## ScTaAl₄ (space group F4̄3m), neutral Sc vacancy defect (Vac_Sc), 24-atom simulation cell
DFT (LDA) results
density of states within about 0.4 eV of the Fermi energy: 0.443 states/eV per atom

## CaZn₃Ge₂ (space group C2/m), (110) facet, 7.8 Å slab
DFT (LDA) results
remark: doubtful: it includes the strain energy of another functional's geometry
surface energy γ: 0.86 J/m²

## V₂FeS₄ (space group C2/m)
BLYP results
computed energy gap: 0.00 eV

## RbHgSbSe₃ (space group P2₁/c), In substitutional on Hg (In_Hg), 1-in-4 replacement
DFT-r2SCAN results
remark: doubtful: the k-mesh, or the interpolation on it, may be too coarse
substitution energy E_sub: -0.16 eV

## La₅Ge₂Te (space group Fmmm), neutral Te vacancy defect (Vac_Te), 32-atom simulation cell
DFT-r2SCAN results
density of states within about 0.4 eV of the Fermi energy: 1.005 states/eV per atom

## NpFe₂Ge₂ (space group I4/mmm)
PBEsol+SOC results
remark: doubtful: the run may have ended in a false, metastable or unconverged electronic or spin state
density of states within about 0.2 eV of the Fermi energy: 1.913 states/eV per atom
maximum spin magnetic moment on a single atom: 0.021 μB

## V₂CS (space group R3̄m), (112̄0) facet, 6.1 Å slab
DFT-r2SCAN results
remark: doubtful
density of states within about 0.2 eV of the Fermi energy: 0.558 states/eV per atom
spin polarisation of the electronic states near the Fermi level: 6.61 %
maximum spin magnetic moment on a single atom: 1.389 μB

## EuGa₂Al₂ (space group I4/mmm), (100) facet, 8.4 Å slab
DFT-HSE06 results
magnetization M: 1.47 μ_B/atom

## ordered In₀.₇₅Ga₀.₂₅P₀.₂₅Sb₀.₇₅ (space group Cm), (010) facet, 11.1 Å slab
DFT-HSE06 results
remark: doubtful: it includes the strain energy of another functional's geometry
surface energy γ: 0.46 J/m²

## Fr₂AgBiCl₆ (space group Fm3̄m), Zn substitutional on Bi (Zn_Bi), 1-in-4 replacement
DFT-r2SCAN results
remark: doubtful: a reported test of magnetic order or of stability may not show what is said of it
doped-site bond distance d_avg, averaged over the 6 nearest neighbours: 2.524 Å

## Cd₂OSe (space group Cmc2₁), (100) facet, 7.5 Å slab
r2SCAN+D3(BJ)-ATM results
remark: doubtful: it includes the strain energy of another functional's geometry
surface energy γ: 0.49 J/m²

## Y₂RuCoSi₂ (space group P4̄m2), neutral antisite Si on the Co sublattice (Si_Co), pure-element reservoirs, 24-atom supercell
DFT-HSE06 results
remark: doubtful: it includes the strain energy of another functional's geometry
energy of formation: 1.23 eV

## beta-gallium(III) selenide (space group Cc), Co substitutional on Ga (Co_Ga) (site 2 of 2), 1-in-12 replacement
DFT-r2SCAN results
a-axis length: 6.728 Å
b-axis lattice constant: 11.76 Å
length of lattice vector c: 6.633 Å
doped-site bond distance d_avg, averaged over the 4 nearest neighbours: 2.386 Å
change in cell volume per atom: -1.030 %

## Ca₂LaN₂ (space group C2/m)
vdW-DF2 results
density of states within about 0.4 eV of the Fermi energy: 0.206 states/eV per atom

## Ba₂CaScTi₂O₉ (space group P3̄m1)
DFT-HSE06 results
density of states within about 0.4 eV of the Fermi energy: 0.374 states/eV per atom
highest Γ-point phonon frequency of the simulation cell: 749.1 cm⁻¹

## Ca₆GaAu₇ (space group P1), intermediate pair
DFT-HSE06 results
remark: doubtful: it includes the strain energy of another functional's geometry
pair binding energy (negative = bound): -0.222 eV

## ScCu₉Al₂ (space group C2/m), neutral Al vacancy defect (Vac_Al), 36-atom simulation cell
mBEEF results
density of states within about 0.4 eV of the Fermi energy: 0.434 states/eV per atom

## MnAu₅Cu (space group P4/mmm), neutral C in an interstitial position (Cᵢ), pure-element reservoirs, 28-atom supercell
MACE-MPA-0 (machine-learned potential) results
energy of formation: 3.24 eV

## Ru6Ta3Mo3Ni4 (space group Fmm2)
DFT-r2SCAN results
E_f: 0.00 eV/atom

## hexagonal perovskite Ba₅Ta₄O₁₅, Na substitutional on Ba (Na_Ba) (site 1 of 3), 1-in-5 replacement
HLE17 results
maximum spin magnetic moment on a single atom: 0.079 μB

## ordered Ga₀.₂₅Al₀.₇₅P₀.₇₅Sb₀.₂₅ (space group P3m1)
M05 results
computed max. energy gap near EF: 1.102 eV
computed energy gap between occupied and unoccupied states: 1.102 eV

## FeCo3Ni3 (space group R3m)
DFT-r2SCAN results
volume per atom: 10.8 Å³/atom

## Ru3CuAl8 (space group Immm), (010) surface, 4.2 Å film
DFT-PBEsol results
surface energy γ: 1.79 J/m²

## In3Al5PAs7 (space group Pm), neutral P interstitial, 32-atom cell, from the pure elements
PBEsol+D3(BJ) results
remark: doubtful: it includes the strain energy of another functional's geometry
energy of formation: 2.49 eV

## La₂Au₄AgGe₃ (space group P4̄m2)
r2SCAN-L results
density of states within about 0.4 eV of the Fermi energy: 0.431 states/eV per atom

## Hf2Ta2V3C7 (space group R3m), N substituting for C (site 5 of 7), 4.76% N
DFT-r2SCAN results
a-axis length: 3.112 Å
length of lattice vector c: 52.85 Å
doped-site bond distance d_avg, averaged over the 6 nearest neighbours: 2.267 Å
change in cell volume per atom: 0.019 %

## Pb₃SSe₂ (space group P2₁/m), (010) facet, 6.4 Å slab
TASK results
electron affinity (EA): 3.09 eV

## Ba₂Au₄GaGe₃ (space group P4̄m2), neutral H in an interstitial position (Hᵢ), 30-atom simulation cell
DFT-PBEsol results
remark: doubtful: the average over energy may be far from the value at the Fermi level itself, and can even change the other way
density of states within about 0.4 eV of the Fermi energy: 0.440 states/eV per atom

## RbMgRhCl6 (space group P312), (11-20) surface, 6.2 Å film
DFT-PBEsol results
surface energy γ: 0.33 J/m²

## TaNiGe (space group Pnma), (010) facet, 3.7 Å slab
SG4 results
remark: doubtful: it includes the strain energy of another functional's geometry
surface energy γ: 2.28 J/m²

## RbNaHgF6 (space group P312), (11-20) surface, 8.8 Å film
DFT-HSE06 results
electron affinity (EA): 7.95 eV

## Nb₆CP₂ (space group C2/m)
DFT-HSE06 results
remark: doubtful: it includes the strain energy of another functional's geometry
E_f: -0.89 eV/atom